| formula | system | functional | remark | Mo-H bond distance [Å] | shortest Mo–Mo bond length [Å] | maximum Mo–Mo bond length [Å] | Mo–C bond length to the adsorbate [Å] |
|---|---|---|---|---|---|---|---|
| clean Mo(110) | surface Mo atom (bonded to H and 10 Mo, and to C of the adsorbate; level with the adsorbate-free surface's top heavy atom; one of 2 alike) beside intact adsorbed MgCp2, adsorption density 0.89 nm⁻² | r²SCAN+rVV10 | partly dissociated, with a bond stretched by over 18% | 2.02 | 2.61 | 3.19 | 2.34 |